Calculated properties

Formula	Symmetry	Case	Functional	Electron affinity [eV]
In2Ga2S3Se3	C2	(100)-oriented surface, t_film = 14.3 Å	r2SCAN	5.26
GaAl2PSb2	Imm2	(100)-oriented surface, t_film = 4.2 Å	PBEsol	3.79
ZrS2I2	C2/m	2D slab, 1 ML	TASK	4.24
CsYMnBr6	P312	(11-20)-oriented surface, t_film = 10.5 Å	PBEsol	3.64
CaSn2S5	Pmmn	2D slab, 1 ML	HISS	4.50
Sr2MgSb2	Cmc2_1	(110)-oriented surface, t_film = 9.2 Å	r2SCAN+rVV10	2.19
PbSnSTe	Cm	(010) surface, 6.4 Å film	LDA	4.10
RbNa4I5	C2/m	(100) surface, 13.4 Å film	N12	2.40